{"compound": "BiSb₃Se₃Te₃", "space_group": "#6", "method": "HSE06@PBE", "remark": "doubtful: the step to a band edge, which was taken from another method's bands, may not hold here", "calculated minimum direct band gap [eV]": 0.243}
{"compound": "B2 AuMg", "space_group": "Pm-3m", "system": "neutral Mg vacancy, 32-atom cell, Au-rich", "method": "PET-OMAD-S (machine-learned potential)", "defect formation energy [eV]": 0.80}
{"compound": "YSc₃In₂N₆", "space_group": "#12", "system": "(100) surface, 9.8 Å film", "method": "PBEsol", "γ_surf [J m-2]": 2.18}
{"compound": "Ge2SeTe", "space_group": "P21/m", "system": "sheet, 1 layer", "method": "HSE06@PBE", "calculated minimum direct band gap [eV]": 0.976}
{"compound": "In₃Ga₂AlP₆", "space_group": "#8", "system": "Pb_Ga defect (site 2 of 2), 1 in 6", "method": "LDA", "remark": "doubtful", "total spin magnetic moment of the cell [Bohr magnetons]": 0.174, "largest local magnetic moment (spin contribution) [Bohr magnetons]": 0.032}
{"compound": "Ni₂AuSn", "space_group": "#225", "method": "PW91", "mean density of states in a window of roughly ±0.4 eV centred on EF [states/eV per atom]": 0.545}
{"compound": "Sc₃AlN₄", "space_group": "#166", "system": "Hg_Al defect, 1 in 4", "method": "r2SCAN", "total spin magnetic moment of the cell [Bohr magnetons]": 1, "largest local magnetic moment (spin contribution) [Bohr magnetons]": 0.122}
{"compound": "ScTlS2", "space_group": "P63/mmc", "system": "Hg substituting for Tl, 1 in 8", "method": "r2SCAN", "energy of substitution [eV]": 1.42}
{"compound": "L11 NiCu", "space_group": "R-3m", "system": "(10-10) surface, 4.4 Å film", "method": "PBE", "average distance from each atom to its closest neighbor [Å]": 2.409, "geometric slab thickness excluding atomic radii [Å]": 3.430, "separation of the closest pair of atoms [Å]": 2.368}
{"compound": "CsRbSnBr4Cl2", "space_group": "I-4m2", "method": "LDA", "Γ-point frequency of the computational cell's topmost phonon branch [cm^-1]": 284.0, "energy relative to the composition-weighted average of CsRbSnBr₆ and CsRbSnCl₆ in their F4̄3m forms [meV/atom]": 5.724}
{"compound": "ZnSnAsP", "space_group": "#9", "system": "(010) surface, 8.1 Å film", "method": "WC", "remark": "doubtful: it includes the strain energy of another functional's geometry", "γ_surf [J m-2]": 0.73}
{"compound": "HfTi₃Si₄", "space_group": "#6", "system": "W_Hf defect, 1 in 4", "method": "PET-OMat-S (machine-learned potential)", "energy of substitution [eV]": 1.60}